DFT results

* pristine tantalum (110) substrate, surface Ta atom (bonded to 10 Ta, and to Cl of the adsorbate; 0.1 Å above the adsorbate-free surface's top heavy atom; one of 6 alike) beside reacted Cl2 (split into 2 × Cl (on Ta)), adsorbate coverage of 0.81 per nm²: r2SCAN ΔSCF on r2SCAN+rVV10 geometries (remark: other products may be lower) E<sub>B</sub>(Ta 4f7/2) (E<sub>F</sub> = 0, calibrated to one experimental line) 22.06 eV, binding energy offset of the tantalum 4f7/2 photoemission peak from the substrate's own peak 0.50 eV, initial-state term of ΔE<sub>B</sub>(Ta 4f7/2) relative to the substrate line 0.61 eV, Ta 4f7/2 final-state shift vs. the substrate line -0.11 eV